compound	space group	system	functional	remark	result
gaseous AsI⁻	-	doublet, anion of: arsenic monoiodide	ωB97X-D3(BJ)	-	internuclear separation R(As–I) 2.588 angstrom
gas-phase dissociative ionization e⁻ + SiMe3(NHtBu) → SiMe2(NHtBu) + CH3⁺ + 2 e⁻	-	-	r2SCAN-D4//ωB97X-D3(BJ)	not checked against measurements	thermodynamic threshold (T = 0 K) 13.69 eV
non-crystalline Al2O3	-	reaction Al-O + NH3 → Al-NH2 + H-O of one molecule with one Al-O bond, bond selected as typical, Al–O distance 1.82 Å, first shell of 5 O for the attacked Al and 3 Al for the leaving O, Al–O–Al angles involving the bond 118°, 132°	r2SCAN on r2SCAN+rVV10 geometries	barely checked against measurements; a learned potential made the glass; other bonds change too; probably about 0.2 eV too low, to judge by coupled cluster on molecules; the search is unsure in glasses with a metal; includes the molecule's move from another atom, where it may react more easily; the attacked bond doesn't fully break	activation energy relative to the molecule's lowest-energy state next to the bond 0.75 eV
CH3CH(CH3)CH3 on the mixed aluminum/nickel-terminated NiAl (110) surface	-	-	rev-vdW-DF2	this method missed its lab check	Ead (negative = bound) -0.36 eV; reaction energy of formation from gaseous CH4 and gaseous H2 1.53 eV
electron-induced dipolar dissociation of gaseous (AlF3)2 to AlF3⁺ + AlF3⁻	-	-	ωB97M-V//ωB97X-D3(BJ)	not checked against measurements; unsure, as CCSD(T) disagrees	thermodynamic threshold (T = 0 K) 15.41 eV
Ru(10-10) (clean surface)	-	reaction aniline → NHPh* + H* (by N-H scission), simulation cell cross-section 0.92 nm²	rev-vdW-DF2//r2SCAN+rVV10	r2SCAN+rVV10 missed its lab check on barriers; its electronic state is in doubt; r2SCAN+rVV10's magnetism here may be an artefact	barrier height measured from the adsorbed state 0.85 eV; ΔETS (vs. separated reactants) -2.02 eV
amorphous InGaZnO_x (In/Ga/Zn molar ratio 2/2/1)	-	O atom (bonded to 1 In, 1 Ga and 1 Zn at 1.89 to 2.12 Å) (the higher in coupling of 2 such), quenched sample no. 6, free of defects	LAK on r2SCAN geometries	such values missed their lab check; a learned potential made the glass	¹⁷O quadrupole coupling constant (C_Q) 5.67 MHz
reaction acac* + HI* → Hacac* + I* on Ni(111)	-	Hacac: acetylacetone (enol), acac: acetylacetonate	harmonic transition-state theory on RPBE//rev-vdW-DF2	-	log10 of the forward rate coefficient in s⁻¹ per surface site at 200 °C, for unit coverages of the reactants 11.4; log10 of the forward rate coefficient in s⁻¹ per surface site at 300 °C, for unit coverages of the reactants 11.7; log10 of the forward rate coefficient in s⁻¹ per surface site at 400 °C, for unit coverages of the reactants 11.8; log₁₀(k_−1/s⁻¹), reverse step, per site with θ = 1 for each reacting adsorbate, T = 300 °C -1.0
amorphous Si3N4 with 4.3×10¹⁴ cm⁻² NH2 and 4.3×10¹⁴ cm⁻² NH	-	reaction N-H* + WF6 → N-WF5* + HF at a full inhibitor layer of acetylacetone (enol) (bound by Hacac + NH2* → C5H7O2* + NH3; 3.4 per nm²), simulation cell cross-section 1.16 nm²	rev-vdW-DF2//r2SCAN+rVV10	not checked against measurements; a structure isn't fully relaxed; from a constrained structure, not a true saddle; its edge-sharing tetrahedra may be unusually reactive; one patch of a glass that a learned potential made; the slab has a lower form	ΔETS (vs. separated reactants) 3.53 eV; TS energy on the inhibited surface relative to that on the uninhibited surface, each at its best site 3.85 eV
SiCl3OC(CH3)(CHC(CH3)(O)) on the Co/Si-terminated CoSi(100) surface	-	-	rev-vdW-DF2	this method missed its lab check; a lower, chelated state may have been missed	Ead (negative = bound) -2.15 eV; E_form relative to CH4, H2O, SiH4, HCl and H2 gases 0.36 eV
gaseous C2F5I	-	name: pentafluoroiodoethane	r2SCAN-D4//ωB97X-D3(BJ)	this method's mean absolute error is over its lab check's limit	vertical ionisation energy (VIE) 10.31 eV
SeH(NH2) → SeH + NH2 (gas phase)	-	-	B2GP-PLYP-D3(BJ)//ωB97X-D3(BJ)	not checked against measurements	bond dissociation energy at 0 K 2.27 eV
titanium-doped HfO2 in the polar Pca2_1 phase, Ti on 6.25% of cation sites	-	(111) layer strained biaxially by 0%, random alloy modelled by a single Hf30Ti2O64 SQS, no domain walls, long axis as 1 and polarization direction as 3, fluorite taken as the nonpolar reference	r2SCAN meta-GGA	not checked against measurements	piezoelectric constant e33 -1.64 C/m2; piezoelectric constant e31 -2.78 C/m2; piezoelectric constant e32 -1.93 C/m2; piezoelectric constant e15 -0.51 C/m2; piezoelectric constant e24 0.58 C/m2
TaC	Fm-3m	interstitial Co	r2SCAN meta-GGA	-	Co Bader charge 0.04 e; Co magnetic moment 0.0 Bohr magnetons; relaxation volume 14.8 Å^3; minimum Co-C distance 1.94 angstrom; minimum Co-Ta distance 2.26 angstrom
an adlayer of NO on Sc/Si-terminated ScSi(010) (axes c < a < b)	-	1.16 nm² cell	RPBE//rev-vdW-DF2	not checked against measurements; the surface itself rearranges; lies above a mixture of thinner and denser layers in rev-vdW-DF2; the program warned about an electronic state	coverage-averaged adsorption energy at 5.2/nm², per adsorbate, negative when stable -2.53 eV
a free-standing (111) film of 5 cation layers cut from polar orthorhombic (Pca21) HfO2	-	polar axis c, with 1 × (3 O replaced by 2 N) on each face per 45 Å² cell	one-shot HSE06 on r2SCAN+rVV10 orbitals and geometries	not checked against measurements; the k-mesh can miss a band edge	bulk-based EA of the positively polarized surface 1.45 eV; electron affinity (EA) based on the bulk conduction band edge, on the face with negative polarisation charge 2.21 eV
elemental silicon (Si)	-	Br_Si, charge state +1	r2SCAN meta-GGA	rough, as its electronic state depends on the k-points	smallest eigenvalue of the on-site force-constant matrix of Br 1.6 eV/Å²; middle eigenvalue of the on-site force-constant matrix of Br 1.6 eV/Å²; largest eigenvalue of the on-site force-constant matrix of Br 2.1 eV/Å²
aluminium (Al)	Fm-3m	cleavage through a sheet of Zr on Al sites in the (111) plane, 3.63 Zr atoms/nm² (1 per 4 primitive surface cells), charge-neutral supercell, cleaved between atomic layers 2.30 Å apart	r2SCAN meta-GGA	-	decohesion energy without relaxation at a separation of 2.2 Å beyond the equilibrium interplanar spacing 1.848 J m-2; energy per unit area to pull the two halves far apart without relaxation 2.065 J m-2
ZnO (P63mc) with In on 6.25% of the Zn sites (2.6×10²¹ cm⁻³)	-	periodic array of neutral dopants, at the undoped r2SCAN lattice, no spin-orbit coupling	TASK on r2SCAN geometries	not checked against measurements	relative band velocity at EF (doped/undoped, with the dopant-array band-folding correction) 0.96; Fermi-surface spectral weight of the unfolded band 85 %; In character of the band at the Fermi surface 15 %; band weight on replaced host atom (undoped, at FS) 2.7 %
a free-standing (001) film of 6 cation layers cut from polar orthorhombic (Pca21) HfO2	-	polar axis c, 1×2 cell, with 2 × (OH⁻ added on the positive face and H⁺ added on the negative face), doped with 2 In for Hf and 1 O vacancy per 52 Å² cell, dopants in the outermost cation layer at the polarization's positive face	one-shot HSE06 on r2SCAN+rVV10 orbitals and geometries	not checked against measurements; includes a lasting rearrangement of the host; sensitive to the arrangement of H; the k-mesh can miss a band edge	ionization potential of the positively poled surface 8.22 eV; ionisation energy at the polarisation's negative face 6.44 eV; χ (P⁺ surface) 3.76 eV; electron affinity of the negative polar surface 1.98 eV; computed energy band gap (counting any surface states) 4.46 eV
hexagonal wurtzite AlN(0001) slab between the N-terminated (111) surfaces of two HfN electrodes shorted together	-	8 cation planes thick, rock-salt HfN strained to fit the film, abrupt single-domain model, at the interface that the polarization points away from	r2SCAN+rVV10	not checked against measurements	2D density of N_film–N_electrode contact pairs 12.0 per nm²; minimum N–N contact distance across the film/electrode interface 1.53 angstrom; N–N distance averaged over contacts spanning the film–electrode interface 1.53 angstrom
TiN(100) (clean surface)	-	reaction HfCp2Cl2 → Hf(C5H5)Cl2* + C5H5* (HfCp2Cl2 = dichlorobis(cyclopentadienyl)hafnium), simulation cell cross-section 1.16 nm²	rev-vdW-DF2//r2SCAN+rVV10	not checked against measurements	reaction energy from the separated reactants to the adsorbed products, with the surface annealed -1.90 eV
amorphous indium gallium oxide with an atomic In:Ga ratio of 1:1	-	O atom (bonded to 1 In and 2 Ga; 2.64 Å from the defect) at an O vacancy holding two H (charge 0; as two H on metals; the missing O was bonded to 1 In and 2 Ga; nearest metals Ga at 1.9 Å, Ga at 2.0 Å, In at 2.2 Å, In at 3.5 Å and Ga at 3.7 Å)	HSE06 on r2SCAN geometries	such values missed their lab check; a learned potential made the glass	¹⁷O quadrupole coupling constant (C_Q) 4.42 MHz
(110)-oriented ZnF2 surface	-	reaction Zn* + 2 F* + 2 Sn(acac)2(g) → Zn vacancy + Zn(acac)2(g) + 2 SnF(acac)(g) at a top Zn atom (originally bonded to 5 F), 1.65 nm^2 surface supercell	RPBE//r2SCAN+rVV10	r2SCAN+rVV10 missed its lab check on which materials etch	total reaction energy per atom removed 0.17 eV